MgCd₃S₃Se (space group P3m1) / PET-OMAD-S+D3(BJ) (machine-learned potential) / atomic volume 24.3 Å3/atom
AlZnTi (space group P6̄m2), constrained to the TiZnGa lattice / optPBE-vdW / lowest zone-center optical phonon frequency (negative if imaginary) 101.2 cm^-1
BAl₃P₃Sb (space group P3m1) / DFT-HSE06 / density of states N(E) averaged over approximately EF ± 0.2 eV 0.112 states/eV per atom / Voigt–Reuss–Hill shear modulus 40.67 GPa / Young's modulus (Voigt–Reuss–Hill average) 104.9 GPa / C11 125.1 GPa / C12 58.58 GPa / C13 44.67 GPa
AlBP₂ (space group P3m1), -1% [112̄0] uniaxial strain / mBJ / calculated direct gap Eg,dir 1.927 eV
zinc tin diarsenide (space group R3m) / AM05 / density of states N(E) averaged over approximately EF ± 0.2 eV 0.070 states/eV per atom
MnAu5 (space group Cmmm), on the lattice of MnPd5 / MVS / density of states N(E) averaged over approximately EF ± 0.2 eV 0.307 states/eV per atom / DOS spin polarization near EF -19.54 % / maximum site-projected spin moment 4.153 μ_B
YTeF (space group R-3m) / DFT-HSE06 (remark: without LO-TO splitting) / highest phonon wavenumber at q = 0 (without LO–TO splitting) 406 cm^-1
VB₂F₈ (space group C2/m) / rVV10 / atomic volume 12.2 Å3/atom
VZrC (space group I4̄2d) / optB88-vdW / density of states N(E) averaged over approximately EF ± 0.4 eV 0.666 states/eV per atom
GaNiV (space group I4mm) / DFT-r2SCAN / ab-plane electron-phonon resistivity at 300 K 26.25 μΩ cm / phonon-limited electrical resistivity ρc at 300 K 17.85 μΩ cm / electron-phonon mass enhancement parameter λ 0.371 / electron mean free path at 300 K 7.910 nm
Sn₂Cd₂AsP₂Sb (space group C2) / DFT-PBEsol / shear sound speed (polycrystalline) 2.116 km s⁻¹ / elastic Debye temperature θD 232.5 K
AuCu4 (space group I4/mmm) / DFT-PBEsol / atomic volume 12.5 Å3/atom
Sn₃PbS₄ (space group Cmmm) / PET-OMat-S (machine-learned potential) / atomic volume 25.5 Å3/atom
CuBi2VO6 (space group C2/m) / DFT-HSE06 (remark: doubtful: a missing or small moment may come from starting with too little spin, or none) / atomic volume 12.6 Å3/atom
AgLi₄Cl₅ (space group R3m) / DFT-HSE06 / calculated bandgap energy 4.21 eV
copper indium oxide (space group Pna2₁) / DFT-r2SCAN / formation energy from the elements -1.06 eV/atom